Simulation summary

Q: What does hybrid DFT (HSE06) give for a W atom occupying a Ta lattice site (W_Ta) (next to 5 As, 3 P and 3 Ta) in monoclinic MoTa3As4P4 (space group Cm) (substitution level 1/9)?
A: The electronic DOS in a window of about ±0.4 eV centered on the Fermi energy is 0.276 states/eV per atom.

Q: What does DFT-PBEsol give for a Si atom occupying a Pt lattice site (Si_Pt) (site 2 of 2) in D024 Pt3Ti (space group P63/mmc) (substitution level 1/24)?
A: The electronic DOS in a window of about ±0.4 eV centered on the Fermi energy is 0.635 states/eV per atom.

Q: What does DFT (r2SCAN) give for neutral Ag on the Sc site (Ag_Sc) in tetragonal Ag4HfSc (space group P4/mmm) (periodic cell with 24 atoms)?
A: The electronic DOS in a window of about ±0.4 eV centered on the Fermi energy is 0.473 states/eV per atom.

Q: What does hybrid DFT (HSE06) give for A15 Cr3Ge?
A: The electronic DOS in a window of about ±0.4 eV centered on the Fermi energy is 0.524 states/eV per atom.